When the reaction aniline → NHPh* + H* (by N-H scission) on hydroxylated hexagonal La2O3(0001), with 10.0 OH per nm² (1.20 nm² cell, gas at 10 Pa) is calculated with transition-state theory on rev-vdW-DF2//r2SCAN+rVV10 (remark: this method missed its lab check on sticking probabilities; includes a rearrangement of the surface; the slab has a lower form; the surface has many forms, and lower ones may exist; with estimated vibrations), the log10(k/s⁻¹) from the adsorbed state at 250 °C is 10.4.